Computed values

Within r2SCAN, NbIr3 (Pm-3m) (+2% uniaxial strain along [110]) is found to have a mass density of 18.55 g/cc, an avg. NN distance rNN of 2.753 angstrom, a shortest Ir nearest-neighbour distance of 2.753 angstrom, a longest Ir–X distance (X = first-shell neighbor) of 2.812 angstrom and a mean transverse normal strain of -0.437 %. Experiment gives unstrained NbIr3 (L12, Pm-3m) a density of 18.8 g/cm³. BaSrH2N2 (No. 38) was studied in r2SCAN+D3(BJ), where its static εr equals 16.3. Within r2SCAN, ZrSiO4 (I41/amd) (+1% biaxial strain in the (110) plane) is found to have a lowest q = 0 optical phonon frequency ν_opt (minus sign if imaginary) of 144.2 cm⁻¹, a lattice thermal conductivity (κxx + κyy + κzz)/3 at 300 K of 20.08 W/m-K, a lattice thermal conductivity κ⊥ (normal to c) at 300 K of 19.32 W/m-K, a c-axis κ_lat at 300 K of 21.61 W/m-K and a Tr(κL)/3 at 300 K with zero isotopic mass variance of 20.46 W/m-K. In the lab, unstrained ZrSiO4 (zircon, I41/amd) shows a thermal conductivity of 5.02 W/(m K) (ceramic, 298 K), a thermal conductivity of 0.0401 W/(cm K) (single crystal, in the basal plane, 318.7 K, natural crystal with some impurity) and a thermal conductivity of 4.8 W/(m K) (along c, 298 K). CuAg2VTe4 (P-42m) was studied in PET-OMAD-S (machine-learned potential), where its Debye characteristic temperature from elastic data equals 144.1 K. MoFeCoPb (No. 216) was studied in r2SCAN+rVV10, where its formation energy from the elements equals 0.55 eV atom⁻¹. Within MS-B86bl, SrAg2PbGe (Imm2) is found to have a DOS within ~0.2 eV of EF of 0.304 states/eV per atom. In2Ga3Sb2As3 (No. 44) was studied in PBEsol (remark: without LO-TO splitting), where its ω_max(Γ) equals 243 cm⁻¹. Within rVV10, Ca2Rh3Cd (No. 166) is found to have an average volume per atom of 19.8 Å³ per atom. Au2HgSiSSe3 (Cm) was studied in HSE06, where its calculated band gap equals 1.54 eV. Within HSE06, In3GaP3As (No. 8) is found to have a shortest In nearest-neighbour distance of 2.531 angstrom and a longest In–X distance (X = first-shell neighbor) of 2.619 angstrom. V3WRu2 (No. 123) was studied in PET-OMAD-S (machine-learned potential), where its lowest q = 0 optical phonon frequency ν_opt (minus sign if imaginary) equals 106.6 cm⁻¹. Within r2SCAN, zirconium disulfide (No. 227) is found to have a mass density of 3.607 g/cc, an avg. NN distance rNN of 2.571 angstrom, an a-axis lattice constant of 10.46 angstrom and a Zr–neighbour distance averaged over the 6 closest atoms of 2.571 angstrom. Experimentally, ZrS2 (hexagonal, P-3m1) has a density of 3.82 g/cm³ (298 K).